In1 P1 (No. 216), recoiling P atom, 4 In nearest neighbours, 144-atom supercell at 0 K, initial velocity ~3° from [100] and 52° from the vector to one of those neighbours, aimed to miss the In atom 4.5 Å ahead by 1.9 Å
functional: r2SCAN molecular dynamics
maximum PKA displacement at a recoil energy of 6.91 eV: 1.73 Å
maximum PKA displacement at a recoil energy of 8.29 eV: 2.44 Å
maximum PKA displacement at a recoil energy of 9.95 eV: 3.11 Å
maximum PKA displacement at a recoil energy of 10.9 eV: 6.09 Å
maximum PKA displacement at a recoil energy of 11.9 eV: 5.52 Å

B1 N1, recoiling B atom, hexagonal BN structure, bonded to 3 N, 192-atom cell at 0 K, at r2SCAN+rVV10's lattice, kicked about 3° off [11-20], 33° from pointing at a bonded neighbour, on a line that passes 0.1 Å from the B atom 2.5 Å ahead
functional: r2SCAN molecular dynamics
maximum PKA displacement at a recoil energy of 88.7 eV: 2.30 Å